Calculated properties

compound; symmetry; functional; electronic density of states near the Fermi level (within about 0.2 eV) [states/eV per atom]; average band velocity magnitude at E_F [10⁵ m/s]; Drude plasma energy ħω_p averaged over directions [eV]; unscreened plasma energy in the basal plane [eV]; Drude plasma frequency for light polarized along c [eV]; directionally averaged resistivity–mean free path product [10⁻¹⁶ Ω m²]
PtAg3; P4/mmm; DFT-r2SCAN; 0.340; 9.229; 7.261; 7.615; 6.494; 9.652